First-principles data

r2SCAN run on CMo3N5Ti3 (#156) finished: theoretical electronic band gap = 0.0 eV